Crystal	Case	Method	Remark	Result
a free-standing (111) film of 3 cation layers cut from monoclinic (P21/c) HfO2	in-plane lattice relaxed, with areas as cut, bare	r2SCAN on r2SCAN+rVV10 geometries	not checked against measurements	surface energy per unit area (mean of both faces) 1.38 J/m²; total energy relative to the bulk m-phase (P21/c) 696.5 meV per cation; magnitude of the vacuum-level step across the film 0.00 eV
polar o-phase (Pca21) ZrO2 (010) film with 6 layers of metal ions and vacuum on both sides	ε_biaxial = -1.5%, bare slab, polar axis ∥ [001]	one-shot HSE06 on r2SCAN+rVV10 orbitals and geometries	not checked against measurements	surface energy per unit area (mean of both faces, relative to the equally strained crystal) 1.82 J/m²; relative energy (unstrained monoclinic P21/c bulk taken as zero) 571.0 meV per cation; energy of the equally strained parent crystal relative to the unstrained bulk monoclinic (P21/c) phase 79.4 meV per cation